Simulation summary

Ga2SeS (P-6m2), -2.4% biaxial strain in the (0001) plane by rev-vdW-DF2 -> harmonic mean of the directional hole effective masses 0.353 m0, strain energy 11.12 meV/atom, mean biaxial stress (tension positive) -3.175 GPa